Computed values

Crystal, Space group, Case, Functional, Remark, Result, lab value
Sn2Si3Ge5, Imm2, -, LDA, -, average volume per atom 23 Å^3/atom, -
triclinic Nb₈As₅P₂Se, P1, far pair, PBEsol, doubtful: it includes the strain energy of another functional's geometry, pair association energy (negative favors association) 0.052 eV, -
MnBi₂Te₄, -, "neutral Te monovacancy (next to 3 Mn) in a sheet, under +0.8% of biaxial strain in its plane, 28-atom cell", PBEsol, -, separation of the outermost nuclei along the surface normal 10.71 Å; average outward displacement of the defect's nearest neighbors 0.166 Å; largest displacement of a host atom 0.373 Å, -
BeCdZnSe3, P3m1, "(11-20) surface, 4.0 Å film", r2SCAN, -, mean nearest-neighbour distance 2.299 Å; height difference between the highest and lowest nuclei in the film 2.848 Å; separation of the closest pair of atoms 2.136 Å, -
trigonal ordered Sn₀.₅Si₀.₅C, P3m1, "Ga replacing Si (site 4 of 4), 8.33% Ga", PBE, -, calculated width of the largest electronic gap close to EF 1.247 eV; calculated occupied-unoccupied gap 0.000 eV, -
rhombohedral ordered Ga₀.₈Al₀.₂Sb(11-20) surface, R3m, 6.5 Å film, PBE0, "doubtful: the step to a band edge, which was taken from another method's bands, may not hold here", calculated bandgap energy 1.0 eV, "Ga0.8Al0.2Sb (alloy, F-43m): band gap 0.94 eV (300 K, cast ingot, p-type 8.6e17 to 2.8e18 cm-3, optical)"
tetragonal Bi₂Pd(100) surface, I4/mmm, 6.7 Å film, r2SCAN, -, density of states within about 0.2 eV of the Fermi energy 0.520 states/eV per atom, -
layered hexagonal aluminum nitride, -, -, HSE06@PBE, -, calculated bandgap energy 4.5 eV, "AlN (wurtzite, P63mc): band gap 6.2 eV (300 K, direct)"
triclinic ordered MoS₀.₅Se₁.₅, P-1, "neutral native Mo interstitial, 24-atom cell", optB88-vdW, "doubtful: the moment doesn't fit the electron count, so bands are partly filled on this k-mesh", net spin magnetic moment per cell 4.115 Bohr magnetons; max. atomic spin moment ms 2.543 Bohr magnetons, -
monoclinic Nb₂SeS₃Br₄, Cm, -, PBE, doubtful: it includes the strain energy of another functional's geometry, mixing energy relative to NbSe₂Br₂ and NbS₂Br₂ in the C2/m structure 6.673 meV per atom, -
B-Nb2O5, C2/c, "P substituting for O (next to 1 Nb), 1 in 20", PBE, -, lattice parameter a 12.80 Å; unit-cell parameter b 5.021 Å; unit-cell edge length c 5.807 Å; avg. dopant–NN distance 1.665 Å; ΔV/V (per-atom volumes) 4.028 %, -
Cr2Si2Te5S, -, sheet, PBE, doubtful, E_vac − E_CBM 4.5 eV, -